{"formula": "CH3NCH2* → CH3N* + CH2* on Co/Si-terminated CoSi2(110)", "xc": "optB88-vdW//rev-vdW-DF2", "remark": "the same calculation in rev-vdW-DF2 missed its lab check", "energy barrier for the surface reaction from the adsorbed initial state [eV]": 0.94, "ETS − E(gas-phase reactant) [eV]": -1.04}
{"formula": "reaction Sc(N(CH3)2)3* → Sc(N(CH3)2)2* + N(CH3)2* on Al/Sc-terminated Al3Sc(111) precovered with 10.3 H per nm²", "case": "supercell area of 2.03 nm²", "xc": "optB88-vdW//rev-vdW-DF2", "remark": "the same calculation in rev-vdW-DF2 missed its lab check on clean surfaces' barriers; the surface itself rearranges", "energy barrier for the surface reaction from the adsorbed initial state [eV]": 1.06}
{"formula": "reaction Ni(CH2CHCH2)(Cp)* → Ni(cyclo[CCHCHCHCH])(CH2CHCH2)* + H* on Si-terminated NiSi2(111) precovered with 2.6 N(CH3)2 per nm²", "case": "supercell area of 1.15 nm²", "xc": "RPBE//rev-vdW-DF2", "remark": "the reactant is unbound in this method, so this means little", "energy barrier for the surface reaction from the adsorbed initial state [eV]": 1.39}
{"formula": "(CH3)2NNH2(ads) → CH3N(CH3)NH(ads) + H(ads) on the Pt(111) surface", "xc": "optB88-vdW//rev-vdW-DF2", "remark": "the same calculation in rev-vdW-DF2 missed its lab check", "energy barrier for the surface reaction from the adsorbed initial state [eV]": 0.92, "ETS − E(gas-phase reactant) [eV]": -0.84}
{"formula": "elementary step cyclo[C(CH2)CCCHCH(O)]* → cyclo[C(CH)CCCHCH(O)]* + H* on the Ir(100) surface", "xc": "rev-vdW-DF2", "remark": "this method missed its lab check", "energy barrier for the surface reaction from the adsorbed initial state [eV]": 0.88}
{"formula": "*AlClF2 → *AlClF + *F on the Al/Ru-terminated RuAl(110) facet", "xc": "rev-vdW-DF2", "remark": "this method missed its lab check; the top lies below the separated reactants or products", "energy barrier for the surface reaction from the adsorbed initial state [eV]": 0.51, "ETS − E(gas-phase reactant) [eV]": -1.51}
{"formula": "HCOOH* → HCOO* + H* on Mo(110) already carrying 1.7 × 10¹⁴ C6H6/cm²", "case": "supercell area of 1.75 nm²", "xc": "rev-vdW-DF2", "remark": "this method missed its lab check on clean surfaces' barriers", "energy barrier for the surface reaction from the adsorbed initial state [eV]": 0.51, "reverse reaction barrier with respect to separately adsorbed products [eV]": 1.71}
{"formula": "the reaction SiH3SiH2* → SiH3* + SiH2* on Si-terminated Mo3Si(110) precovered with 4.4 Cl per nm²", "case": "1.35 nm² cell", "xc": "r2SCAN+rVV10//rev-vdW-DF2", "remark": "the same calculation in rev-vdW-DF2 missed its lab check on clean surfaces' barriers; the layer rearranges into a higher form than its reference, and a lower one may exist; an adsorbate has partly split; an adsorbed state may be short-lived", "energy barrier for the surface reaction from the adsorbed initial state [eV]": 0.33}
{"formula": "the reaction SiH3Cl* → SiH3* + Cl* on Co/Si-terminated CoSi(100) precovered with 1.9 (Cp) per nm²", "case": "1.56 nm² cell", "xc": "RPBE//rev-vdW-DF2", "remark": "it may split as it lands; the barrier may be too high, as the path starts above the reactants' lowest state", "energy barrier for the surface reaction from the adsorbed initial state [eV]": 0.59}
{"formula": "*Hf(NH)I3 → *Hf(NH)I2 + *I on the Hf/N-terminated HfN(100) facet", "xc": "r2SCAN+rVV10//rev-vdW-DF2", "remark": "the same calculation in rev-vdW-DF2 missed its lab check", "energy barrier for the surface reaction from the adsorbed initial state [eV]": 0.66}
{"formula": "splitting of SiI3N(CH3)2* into N(CH3)2* and SiI3* on the Mo5Si3(110) surface with silicon as the outermost layer", "xc": "optB88-vdW//rev-vdW-DF2", "remark": "the same calculation in rev-vdW-DF2 missed its lab check; the path may rise further; only an estimate, as no saddle converged", "energy barrier for the surface reaction from the adsorbed initial state [eV]": 0.03, "ETS − E(gas-phase reactant) [eV]": -1.09}
{"formula": "TiF4* dissociation to TiF3* + F* over H-precovered (17.6 nm⁻²), Si-terminated C54-TiSi2(111)", "case": "supercell area of 1.36 nm²", "xc": "r2SCAN+rVV10//rev-vdW-DF2", "remark": "the same calculation in rev-vdW-DF2 missed its lab check on clean surfaces' barriers; the surface itself rearranges; the layer has a lower arrangement that the search missed; the layer rearranges into a higher form than its reference, and a lower one may exist; the search may have missed a lower arrangement of the layer; may include a further rebuilding of the surface", "energy barrier for the surface reaction from the adsorbed initial state [eV]": 0.88}
{"formula": "reaction Al(iPr-amd)(CH3)* → Al(CH3)* + iPr-amd* on Al/Cu-terminated θ-CuAl2(101)", "case": "iPr-amd: N,N'-diisopropylacetamidinate", "xc": "RPBE//rev-vdW-DF2", "remark": "the surface itself rearranges", "energy barrier for the surface reaction from the adsorbed initial state [eV]": 1.46}
{"formula": "the reaction Pt(PF3)* → Pt* + PF3* on Si-terminated PtSi(011) (axes b < a < c) precovered with 10.1 Si per nm²", "case": "1.58 nm² cell", "xc": "optB88-vdW//rev-vdW-DF2", "remark": "the same calculation in rev-vdW-DF2 missed its lab check on clean surfaces' barriers; the saddle has no imaginary mode on a rigid slab", "energy barrier for the surface reaction from the adsorbed initial state [eV]": 1.29}
{"formula": "reaction SiHCl3* → SiCl3* + H* on Si-terminated tetragonal MoSi2(112) precovered with 3.6 (Cp) per nm²", "case": "supercell area of 1.65 nm²", "xc": "r2SCAN+rVV10//rev-vdW-DF2", "remark": "the same calculation in rev-vdW-DF2 missed its lab check on clean surfaces' barriers; the barrier may be too high, as the path starts above the reactants' lowest state; the layer rearranges into a higher form than its reference, and a lower one may exist; the search may have missed a lower arrangement of the layer; the barrier may be too low, as DFT didn't follow the whole path", "energy barrier for the surface reaction from the adsorbed initial state [eV]": 1.93, "ETS − E(gas-phase reactant) [eV]": 1.56}
{"formula": "ZrF2* → ZrF* + F* on the Al-terminated D0₂₃ ZrAl3(110) surface", "xc": "r2SCAN+rVV10//rev-vdW-DF2", "remark": "the same calculation in rev-vdW-DF2 missed its lab check; the saddle has no imaginary mode on a rigid slab", "energy barrier for the surface reaction from the adsorbed initial state [eV]": 1.05}